First-principles data

compound & symmetry & case & method & surface energy [J/m²] \\
\hline
tetragonal AlTa$_{2}$O$_{6}$ (001) surface & P4$_{2}$/mnm, no. 136 & outermost layer a half-occupied layer of AlO$_{2}$, subsurface TaO$_{2}$ & DFT-r2SCAN & 1.63 \\
Hf5NiSn3 & P63/mcm & (10-10) surface, ending in Sn over Hf & DFT-r2SCAN & 1.40 \\
rhombohedral Cu$_{3}$O$_{2}$ (01$\bar{1}$2) surface & R$\bar{3}$m, no. 166 & outermost layer a half-occupied layer of Cu, subsurface O & DFT-r2SCAN & 0.45 \\
AlMnTeO6 & C2/c & (010) surface plane, outermost layer Al, subsurface 2 O and TeO2 & r2SCAN+U & 1.04 \\
hexagonal FeNiP (10$\bar{1}$0) surface & P$\bar{6}$2m, no. 189 & outermost layer Fe, subsurface P & DFT-r2SCAN & 1.60 \\
AgVP2O7 & P21/c & (10-1) surface, ending in O (out of PO) over O, P (out of PO), O, O, P, 3 O, AgV, AgV, 3 O, P, O, O and PO & r2SCAN+U & 0.88 \\
orthorhombic HoCrB$_{4}$ (211) surface & Pbam, no. 55 & outermost layer HoCrB$_{4}$, subsurface HoCrB$_{4}$ & DFT-r2SCAN & 2.64 \\
Mn2CoSn3 & Cmmm & (110) surface, ending in half a plane of MnSn over Sn & DFT-r2SCAN & 0.89 \\